DFT results

1. β1-NiZn (space group P4/mmm): phonons alone in r2SCAN, at 300 K mean free path of conduction electrons at 300 K with the r2SCAN meta-GGA 28.1 nm
2. tetragonal CdAuPd<sub>2</sub> (space group P4/mmm): phonons alone in r2SCAN, at 300 K mean free path of conduction electrons at 300 K with the r2SCAN meta-GGA 50.0 nm
3. orthorhombic V<sub>2</sub>LaB<sub>6</sub> (space group Immm): phonons alone in r2SCAN, at 300 K mean free path of conduction electrons at 300 K with the r2SCAN meta-GGA 7.8 nm